| Compound | System | Method | Remark | k<sub>ion</sub> (Maxwellian electrons, k<sub>BT</sub> = 2 eV) [m³/s] | k<sub>ion</sub> (Maxwellian electrons, k<sub>BT</sub> = 3 eV) [m³/s] | k<sub>ion</sub> (Maxwellian electrons, k<sub>BT</sub> = 5 eV) [m³/s] | k<sub>ion</sub> (Maxwellian electrons, k<sub>BT</sub> = 10 eV) [m³/s] |
|---|---|---|---|---|---|---|---|
| gaseous SnCl3(OH) | name: trichloro(hydroxo)tin | binary-encounter-Bethe (BEB) theory on G0W0 levels//ωB97X-D3(BJ) | not checked against measurements | 1.9e-16 | 2.1e-15 | 1.7e-14 | 9.8e-14 |